Computed values

formula & symmetry & system & functional & remark & result \\
\hline
beta-Ga2O3 (C2/m) containing 3.2×10²¹ hafnium atoms per cubic centimeter in place of 8.33% of its gallium atoms & - & neutral dopant in a periodic supercell, site coordinated by 6 O, undoped r2SCAN lattice parameters, without SOC & LAK on r²SCAN geometries & the same calculation in HSE06 missed its lab check & a-axis optical effective mass of the pure host with the Fermi level rigidly shifted to give the same electron density 0.614 mₑ; optical (conductivity) effective mass of electrons in the b direction (undoped host, RBA, same carrier density) 0.578 mₑ; optical (conductivity) effective mass of electrons in the c* direction (undoped host, RBA, same carrier density) 0.570 mₑ \\
isolated neutral Ar–Mn atom pair & - & lowest state found, impact parameter b = 0, vs. Ecm & scalar-relativistic Hartree-Fock & not checked against measurements & distance of closest approach r0 at E = 1000 eV 0.4815 Å; distance of closest approach r0 at E = 3000 eV 0.3215 Å \\
Cl-doped stepped Mo(321) (one substitutional dopant in the top plane) & - & Cl moves off-site on relaxation & BEEF-vdW on rescaled rev-vdW-DF2 geometries & the same calculation in rev-vdW-DF2 missed its lab check on pure metals & substitution energy of Cl for Mo (Cl referenced to gas-phase HCl minus ½ H2, Mo to solid Mo) -1.83 eV; segregation energy E_seg with respect to the same type of site at a depth of 4.0 Å (negative if this site is favoured) -5.88 eV \\
aqueous-phase process SiF2(NH2)(NHSiH3) + H3PO4 → SiH3(NH2) + SiF2(NH2)(OP(O)(OH)2) & - & 1 M undissociated species in pure water, implicit solvent only & ωB97M-V/C-PCM//B3LYP-D4 & checked against only a few measurements & free energy of reaction ΔGr (T = 25 °C) -22.7 kJ/mol \\
Ca-substituted Pbca HfO2 (antipolar orthorhombic), Ca/(all cations) = 3.12%, compensating O vacancy site fraction = 1.56% & - & -3% biaxial strain relative to the polar phase's (111) plane, lowest-energy orientation for this phase, one Hf31CaO63 SQS cell & r²SCAN+rVV10 & not checked against measurements & relative energy (polar Pca2_1 film = 0) -29.0 meV per formula unit \\
amorphous MoO3 with 4.1 OH per nm² (a model of molybdenum's native oxide) & - & trimethoxy(propyl)silane adsorbed, 1.46 nm² cell & ωB97M-V//r²SCAN+rVV10 & not checked against measurements; one patch of a glass that a learned potential made & ΔE_ads for the molecularly adsorbed state (negative = stable) -1.04 eV \\
bare amorphous InGaZnO4 & - & etch step CHF3(g) → CHF2 (on 1 O) + F (on 1 Ga) (CHF3 breaking its C-F bond), 1.16 nm² cell & rev-vdW-DF2//r²SCAN+rVV10 & not checked against measurements; a lower path may exist; one patch of a glass that a learned potential made & activation energy from the adsorbed state 1.85 eV; ETS − E_separated reactants 1.30 eV; energy barrier for the back reaction 2.96 eV \\
gaseous NbBr5 in the saturated vapor over solid Nb2Br10 & - & P-1 phase, molecular solid, 1 formula unit in each primitive cell & r²SCAN+rVV10//rev-vdW-DF2 & the same calculation in rev-vdW-DF2 missed its lab check on differences between like compounds; melting and decomposition are ignored & mole fraction at T(P_vap = 1 Torr) 1 \\
SiHMe3 adsorbed on bare monoclinic ZrO2(-111) & - & adsorbed as the whole molecule, 0.75 per square nanometre & ωB97M-V//r²SCAN+rVV10 & not checked against measurements; at best metastable, as a reacted form is lower in r2SCAN+rVV10 & adsorption energy, defined as E(adsorbate/surface) − E(surface) − E(free adsorbate) -0.92 eV \\
gaseous trimethoxy(phenyl)silane (SiPh(OMe)3) & - & Si atom (bonded to 3 O and C), in the isolated-molecule limit & RPBE ΔSCF on r²SCAN+rVV10 geometries & - & Si 2p3/2 photoelectron peak position on a vacuum-referenced binding-energy scale calibrated with one experimental line 106.95 eV; EB(Si 2p3/2) − EB(Si 2p3/2 of Si bonded to 4 H in gas-phase SiH4) -0.15 eV \\
monoclinic (P21/c) ZrO2 with Y on 3.12% of the cation sites and F on 1.56% of the anion sites & - & stress-free, one quasi-random Zr31YO63F cell & r²SCAN+rVV10 & - & ⟨Z*⟩ of Y 3.96 e; ⟨Z*⟩ of Zr 5.29 e; ⟨Z*⟩ of O -2.64 e; ⟨Z*⟩ of F -1.54 e \\
gaseous PtO & - & name: platinum monoxide & CCSD(T)//ωB97X-D3(BJ) & not checked against measurements; includes a large, rough spin-orbit shift & electron affinity (vertical) 2.16 eV; EA_adiab 2.20 eV; anion VDE 2.24 eV \\
fluorinated α-Al2O3(0001), with 15.3 F per nm² & - & reaction Al* + 3 F* + 3 HCOOH(g) → Al vacancy + Al(HCOO)3(g) + 3 HF(g) at a top Al atom (originally bonded to 3 O and 3 F), 1.37 nm² cell & ωB97M-V//r²SCAN+rVV10 & r2SCAN+rVV10 missed its lab check on which materials etch & overall reaction energy per atom removed 4.48 eV \\
first transition state in the aqueous cleavage of the Si-Si bond of SiH(GeH3)(SiH3)-SiH3 (a cluster model of SiGe) by F⁻ & - & 3 further explicit waters, etchant at 1 mol/L, associative path; at this point: Si-F forms & ωB97M-V/SMD//B3LYP-D4 & - & Si-Si Wiberg bond order (bond to the leaving group) 0.98; IAO partial charge of the central Si 0.28 e; q_IAO(leaving Si) 0.38 e; bond order (Wiberg) of the nascent Si–F bond 0.18 \\
PH2 adsorbed on Al/Co-terminated CoAl(110) & - & - & r²SCAN+rVV10//rev-vdW-DF2 & the same calculation in rev-vdW-DF2 missed its lab check; the slab's lower magnetic state isn't used & formation energy relative to PH3(g) and H2(g) -2.32 eV \\
N on O's site in a stack of amorphous SiO2 between TaN(001) electrodes with 4.0 more O per nm² & - & 2.3 Å from the electrode's outer plane at interface 1, at a site bonded to 1 Si + 1 Ta, 8.0×10¹³ per cm² & LAK & one site in one model; only its sign was checked against measurements & ΔSBH for electrons (positive = increase in effective work function) -0.02 eV \\
shorted FeCAP made of (001)-oriented Pca21 HfO2 and (0001)-oriented, nitrogen-terminated WN electrodes & - & 8 cation layers thick, NiAs-type WN strained to match the film, single domain with abrupt interfaces, polarization relative to cubic fluorite, layers numbered along the polarization direction & r²SCAN+rVV10 & not checked against measurements; the electrode is strained by up to 6.7%; an electrode reconstructed & g(EF) for cation layer 1 0.016 per eV per cation; g(EF) for cation layer 2 0.00076 per eV per cation; g(EF) for cation layer 3 4.2e-05 per eV per cation; g(EF) for cation layer 4 3.7e-06 per eV per cation; g(EF) for cation layer 5 7e-06 per eV per cation; g(EF) for cation layer 6 8.3e-05 per eV per cation \\
Hf atom at an interstitial site inside a suspended 1T-HfSe2 monolayer & - & - & rev-vdW-DF2 & a shallow level, mostly set by the cell's size; depends on the cell's size; the same atoms are lower as another defect; such values missed their lab check & (0/1+) level relative to the valence band maximum 0.40 eV; (0/1+) level's depth below the conduction band minimum 0.17 eV; (+1/0) charge transition level relative to the vacuum level -5.29 eV \\
beta-gallium(III) oxide & C2/m, monoclinic & Na replacing Ga, energetically preferred configuration in each charge state & HSE06 & not checked against measurements & (1-/0) level relative to the valence band maximum 1.35 eV; pressure coefficient of the (0/-1) transition level relative to the valence band maximum 4 meV/GPa; rate of change with pressure of EC − ET for the (0/-1) level 42 meV/GPa \\
isolated neutral Si–Ta atom pair & - & pair energy minus the sum of the isolated-atom energies, lowest state found & scalar-relativistic r²SCAN & not checked against measurements; lacks spin-orbit coupling, which matters here & interaction energy at a separation of 1.5 Å 10.97 eV; interaction energy at a separation of 1.6 Å 5.802 eV; interaction energy at a separation of 1.8 Å 0.011 eV; interaction energy at a separation of 2 Å -2.392 eV; interaction energy at a separation of 2.2 Å -3.177 eV \\
cubic tungsten (W) & Im-3m, cubic & isolated [110] nanowire with a diameter of 0.6 nm, made, 8 atoms/cell & r²SCAN & - & proportion of bulk bonds up to 3.3 Å long missing from the unrelaxed as-cut structure 46 %; proportion of under-coordinated atoms in the unrelaxed, as-cut geometry 100 % \\
hydroxylated wurtzite ZnO(0001) with a bridging OH density of 5.6 × 10¹⁴ cm⁻² & - & O atom (in C2H5O3Zn; bonded to O and Zn) of the adsorbed product of the step O-ZnEt* + O3 → O-Zn(OOOEt)* (earlier: ZnEt2 binds at O-H and loses Et as C2H6), adsorbed at an areal density of 0.92/nm² & HSE06 ΔSCF on r²SCAN+rVV10 geometries & its lab check passed, but had no case like this; the slab has an unscreened polarization field; the slab's own field lowers the top's lines by roughly 0.2 eV against the substrate's; the product may have lower forms & O 1s BE (vs. E_vac of the adsorbate-free surface, one-point calibration to experiment) 535.14 eV; ΔEB(O 1s) relative to the substrate line 2.02 eV \\
an isolated pair of neutral N and Re atoms & - & lowest electronic state found, relative to the separate atoms & scalar-relativistic ωB97M-V & not checked against measurements & interaction energy at a separation of 0.5 Å 782.5 eV; interaction energy at a separation of 0.6 Å 430.0 eV; interaction energy at a separation of 0.7 Å 240.8 eV \\
gas-phase reaction Hf(N(CH3)2)3Cp + Si(OH)(NH2)3 → Hf(OSi(NH2)3)(N(CH3)2)3 + CpH & - & second reactant: a molecular model of a silanol on nitride; surface modeled: silicon nitride & transition-state theory with Eckart tunneling on ωB97M-V//ωB97X-D3(BJ) & not checked against measurements; another of the model's groups binds in the highest saddle, which may lie too low & log10 of the fraction of collisions leading to reaction at 100 °C (high-pressure limit) -10.5; log10 of the fraction of collisions leading to reaction at 200 °C (high-pressure limit) -10.1; log10 of the fraction of collisions leading to reaction at 300 °C (high-pressure limit) -9.7; log10 of the fraction of collisions leading to reaction at 400 °C (high-pressure limit) -9.5 \\